DFT results

| formula | symmetry | functional | remark | ΔHf [eV atom⁻¹] |
|---|---|---|---|---|
| Au3Ga | Pnma | r2SCAN meta-GGA | doubtful: it includes the strain energy of another functional's geometry | -0.11 |